Calculated properties

Within PBEsol, Ir substituting for Al at the coincidence interface of IrAl(110) with O-terminated α-quartz SiO2(0001) (one antisite atom per 1.27 nm², matched at 10:6 surface cells, rotated by 0°, SiO2 strained by 1.4% and -0.6%) (remark: not checked against measurements; an idealized interface, with no sites tried inside the SiO2; the partner has distorted) is found to have an E$_{seg}$ at the most stable segregation site, relative to a substitutional site in bulk IrAl (negative if bound) of -0.78 eV.
IrAl (CsCl prototype), Σ5 (310)[001] symmetric tilt GB, W on Ir site (solute on the Ir site 2.1 Å away from the interface plane, boundary area of 0.85 nm² per solute atom) was studied in r2SCAN (remark: not checked against measurements), where its segregation energy relative to a substitutional site in bulk IrAl (negative = favorable segregation) equals 0.86 eV.